DFT results

| crystal | case | functional | minimum F-Ga bond distance at the defect site [Å] |
|---|---|---|---|
| β-Ga₂O₃ | substitutional F impurity at the O site (F_O), charge +1, at a 3-fold site of O, Cs symmetry | HSE06 at r2SCAN's lattice | 1.928 |